Task: estimate the r2SCAN meta-GGA result for cubic perovskite cesium lead chloride (uniaxial [110] strain of +2%).
Answer: density 4.039 g/cm³, mean distance to the nearest neighbour 3.063 Å, shortest distance from Cl to its first shell of neighbours 2.835 Å, longest distance from Cl to its first shell of neighbours 2.846 Å and mean transverse strain -0.745 %
In the lab, unstrained CsPbCl3 (cubic perovskite, Pm-3m) shows a density of 4.168 g/cm³ (323 K, X-ray).

Task: estimate the DFT (PBEsol) result for the yttrium gold antimonide Y4Au3Sb (space group #139).
Answer: density 9.537 g/cm³, mean distance to the nearest neighbour 3.045 Å, lattice constant a 5.057 Å, lattice constant c 14.55 Å and mean distance from the Y site to its 14 nearest neighbours 3.322 Å

Q: What does r2SCAN meta-GGA give for BaAl2GeO6 (space group R-3)?
A: The density is 4.551 g/cm³, the mean distance to the nearest neighbour is 1.961 Å, the lattice constant a is 4.914 Å, the lattice constant c is 18.84 Å and the mean distance from the Al site to its 3 nearest neighbours is 1.876 Å.

Q: What does r2SCAN meta-GGA give for Pt6AgAuZn4 (space group I4/mmm)?
A: The density is 16.18 g/cm³, the mean distance to the nearest neighbour is 2.667 Å, the lattice constant a is 4.034 Å, the lattice constant c is 21.90 Å and the mean distance from the Pt site to its first shell of neighbours is 2.832 Å.

Q: What does DFT (PBEsol) give for intermetallic GaNi3 (space group #166)?
A: The density is 9.281 g/cm³, the mean distance to the nearest neighbour is 2.476 Å, the lattice constant a is 5.013 Å, the lattice constant c is 18.19 Å and the mean distance from the Ga site to its 12 nearest neighbours is 2.500 Å.

Task: estimate the r2SCAN meta-GGA result for intermetallic AlRu7 (space group #225).
Answer: density 11.18 g/cm³, mean distance to the nearest neighbour 2.682 Å, lattice constant a 7.586 Å and mean distance from the Al site to its 12 nearest neighbours 2.682 Å

Q: What does r2SCAN meta-GGA give for TaW2SiGe (space group Pmc21)?
A: The density is 14.06 g/cm³, the mean distance to the nearest neighbour is 2.550 Å, the lattice constant a is 3.259 Å, the lattice constant b is 13.91 Å, the lattice constant c is 6.768 Å and the mean distance from the W site to its 6 nearest neighbours is 2.599 Å.

Task: estimate the r2SCAN meta-GGA result for intermetallic BaIrPb (space group #129).
Answer: density 10.03 g/cm³, mean distance to the nearest neighbour 2.986 Å, lattice constant a 4.665 Å, lattice constant c 8.167 Å and mean distance from the Pb site to its 4 nearest neighbours 2.778 Å

Q: What does DFT (PBEsol) give for intermetallic Co8Ag (space group #139)?
A: The density is 9.645 g/cm³, the mean distance to the nearest neighbour is 2.376 Å, the lattice constant a is 7.515 Å, the lattice constant c is 3.532 Å and the mean distance from the Co site to its 12 nearest neighbours is 2.495 Å.

Q: What does r2SCAN meta-GGA give for the barium indium bismuth oxide Ba2InBiO6 (space group #123) (P4/mmm site ordering, fraction of unlike pairs = 67%)?
A: The density is 7.532 g/cm³ and the mean distance to the nearest neighbour is 2.274 Å.

Q: What does r2SCAN meta-GGA give for intermetallic Fe6CoNi (space group #187)?
A: The density is 8.052 g/cm³, the mean distance to the nearest neighbour is 2.505 Å, the lattice constant a is 2.505 Å, the lattice constant c is 17.18 Å and the mean distance from the Fe site to its 12 nearest neighbours is 2.552 Å.

Task: estimate the DFT (PBEsol) result for Mg2CdAs2O8 (space group #2).
Answer: density 4.338 g/cm³, mean distance to the nearest neighbour 1.790 Å, lattice constant a 5.371 Å, lattice constant b 5.407 Å, lattice constant c 6.625 Å and mean distance from the Cd site to its 4 nearest neighbours 2.222 Å

Task: estimate the HSE06+D3 result for fcc argon (space group #225).
Answer: density 1.542 g/cm³, mean distance to the nearest neighbour 3.933 Å, lattice constant a 5.562 Å and mean distance from the Ar site to its 12 nearest neighbours 3.933 Å
Measurements on Ar (Fm-3m) find a density of 1.8 g/cm³ (solid, single crystal) and a = 5.316 Å (fcc).

Q: What does DFT (PBEsol) give for Li2HgSiSe3Te (space group #1) (P1 site ordering, fraction of unlike pairs = 67%)?
A: The density is 4.955 g/cm³ and the mean distance to the nearest neighbour is 2.423 Å.

Q: What does r2SCAN meta-GGA give for the lead mercury selenide Pb3Hg2Se5 (space group #166)?
A: The density is 8.717 g/cm³, the mean distance to the nearest neighbour is 2.985 Å, the lattice constant a is 4.255 Å, the lattice constant c is 51.66 Å and the mean distance from the Hg site to its 6 nearest neighbours is 2.920 Å.

Task: estimate the r2SCAN meta-GGA result for intermetallic Ta3CoBi (space group #11).
Answer: density 14.56 g/cm³, mean distance to the nearest neighbour 2.531 Å, lattice constant a 7.395 Å, lattice constant b 3.704 Å, lattice constant c 7.442 Å and β of the conventional cell 114.9 °

Q: What does r2SCAN meta-GGA give for intermetallic Mo4IrRhAl6 (space group #164)?
A: The density is 8.037 g/cm³, the mean distance to the nearest neighbour is 2.528 Å, the lattice constant a is 5.092 Å, the lattice constant c is 7.738 Å and the mean distance from the Mo site to its 16 nearest neighbours is 2.948 Å.

Task: estimate the HSE06 hybrid DFT result for tin dioxide (space group #227) (uniaxial [110] strain of -3.6%).
Answer: density 5.735 g/cm³, mean distance to the nearest neighbour 2.076 Å, shortest distance from O to its first shell of neighbours 2.067 Å, longest distance from O to its first shell of neighbours 2.100 Å and mean transverse strain 0.827 %
As measured, unstrained SnO2 (cassiterite, P42/mnm) has a density of 6.99 g/cm³ (pure material).

Q: What does HSE06 hybrid DFT give for the sodium indium iodide NaIn4I5 (space group #166)?
A: The density is 4.446 g/cm³, the mean distance to the nearest neighbour is 3.447 Å, the lattice constant a is 4.875 Å and the mean distance from the Na site to its 6 nearest neighbours is 3.319 Å.

Q: What does r2SCAN meta-GGA give for WCr3P6Sb2 (space group #8)?
A: The density is 7.052 g/cm³, the mean distance to the nearest neighbour is 2.332 Å, the lattice constant a is 11.44 Å, the lattice constant b is 3.098 Å, the lattice constant c is 10.22 Å and the β of the conventional cell is 91.44 °.

Q: What does r2SCAN meta-GGA give for intermetallic TiTaRe4 (space group #216)?
A: The density is 16.66 g/cm³, the mean distance to the nearest neighbour is 2.724 Å, the lattice constant a is 7.295 Å and the mean distance from the Re site to its 6 nearest neighbours is 2.579 Å.

Q: What does r2SCAN meta-GGA give for SiAs2O7 (space group #176)?
A: The density is 3.738 g/cm³, the mean distance to the nearest neighbour is 1.691 Å, the lattice constant a is 4.851 Å, the lattice constant c is 12.64 Å and the mean distance from the As site to its 4 nearest neighbours is 1.686 Å.

Q: What does HSE06 hybrid DFT give for intermetallic Cs4RbKBi2 (space group #174)?
A: The density is 4.057 g/cm³, the mean distance to the nearest neighbour is 3.873 Å, the lattice constant a is 11.17 Å and the lattice constant c is 12.20 Å.

Task: estimate the r2SCAN meta-GGA result for Sc2Fe2Zn (space group Immm).
Answer: density 5.336 g/cm³, mean distance to the nearest neighbour 2.521 Å, lattice constant a 4.045 Å, lattice constant b 5.200 Å, lattice constant c 7.901 Å and mean distance from the Fe site to its first shell of neighbours 2.291 Å